{"compound": "pristine Ru(0001)", "system": "bis(cyclopentadienyl)dimethylhafnium adsorbed, cell footprint 1.01 nm², gas pressure set to 10 Pa", "method": "transition-state theory on rev-vdW-DF2//r²SCAN+rVV10", "remark": "this method missed its lab check on desorption", "base-10 logarithm of the equilibrium fractional coverage of the intact adsorbate at 250 °C, without reactions": 0.0}
{"compound": "amorphous SiO2 with 4.1 OH per nm²", "system": "trimethylaluminium adsorbed on a full inhibitor layer of bis(dimethylamino)dimethylsilane (bound by SiMe2(NMe2)2 + H* → SiC4H12N* + C2H7N; 2.1 per nm²), less one molecule per cell,, 1.45 nm² cell, gas at 10 Pa", "method": "transition-state theory on HSE06-D3(BJ)//r²SCAN+rVV10", "remark": "not checked against measurements; one patch of a glass that a learned potential made; the reference layer relaxed to a lower form; the slab has a lower form; with estimated vibrations", "base-10 logarithm of the equilibrium fractional coverage of the intact adsorbate at 250 °C, without reactions": -2.6}
{"compound": "amorphous Al2O3 with 7.2 OH/nm²", "system": "diethylzinc adsorbed, cell footprint 1.11 nm², gas pressure set to 10 Pa", "method": "transition-state theory on r²SCAN+rVV10", "remark": "not checked against measurements; one patch of a glass that a learned potential made; the slab has a lower form", "base-10 logarithm of the equilibrium fractional coverage of the intact adsorbate at 250 °C, without reactions": -3.1}
{"compound": "amorphous HfO2 with 6.7 OH/nm²", "system": "tetrakis(dimethylamido)hafnium adsorbed on a full inhibitor layer of ethanethiol (bound by EtSH + OH* → C2H5S* + H2O; 3.3 per nm²), less one molecule per cell,, cell footprint 1.19 nm², gas pressure set to 10 Pa", "method": "transition-state theory on HSE06-D3(BJ)//r²SCAN+rVV10", "remark": "not checked against measurements; one patch of a glass that a learned potential made; with estimated vibrations", "base-10 logarithm of the equilibrium fractional coverage of the intact adsorbate at 250 °C, without reactions": -2.0}
{"compound": "pristine Cu(111)", "system": "bis(ethylcyclopentadienyl)ruthenium adsorbed on a full inhibitor layer of iodoethane (bound by EtI → C2H5* + I*; 2.7 per nm²), less one molecule per cell,, cell footprint 1.48 nm², gas pressure set to 10 Pa", "method": "transition-state theory on optB88-vdW//r²SCAN+rVV10", "remark": "not checked against measurements; with estimated vibrations", "base-10 logarithm of the equilibrium fractional coverage of the intact adsorbate at 250 °C, without reactions": -3.3}
{"compound": "amorphous Si3N4 with 4.3 NH2 and 4.3 NH per nm²", "system": "H2O adsorbed on a full inhibitor layer of benzenethiol (bound by PhSH + NH2* → C6H5S* + NH3; 3.4 per nm²), 1.16 nm² cell, gas at 10 Pa", "method": "transition-state theory on rev-vdW-DF2//r²SCAN+rVV10", "remark": "r2SCAN+rVV10 missed its lab check on layers' densities and losses; one patch of a glass that a learned potential made; the slab has a lower form", "base-10 logarithm of the equilibrium fractional coverage of the intact adsorbate at 250 °C, without reactions": -9.5}
{"compound": "pristine W(110)", "system": "MoOCl4 adsorbed on a full inhibitor layer of (dimethylamino)trimethylsilane (bound by SiMe3(NMe2) → SiC5H14N* + ½ H2; 2.0 per nm²), cell footprint 1.48 nm², gas pressure set to 10 Pa", "method": "transition-state theory on rev-vdW-DF2//r²SCAN+rVV10", "remark": "not checked against measurements; the inhibitors move aside, over an unknown barrier; with estimated vibrations", "base-10 logarithm of the equilibrium fractional coverage of the intact adsorbate at 400 °C, without reactions": 0.0}
{"compound": "TiN(111) with NH adsorbed at full coverage in the would-be N positions of the next layer", "system": "RuO4 adsorbed, cell footprint 0.93 nm², gas pressure set to 10 Pa", "method": "transition-state theory on rev-vdW-DF2//r²SCAN+rVV10", "remark": "not checked against measurements; a structure isn't fully relaxed; includes a rearrangement of the surface", "base-10 logarithm of the equilibrium fractional coverage of the intact adsorbate at 250 °C, without reactions": 0.0}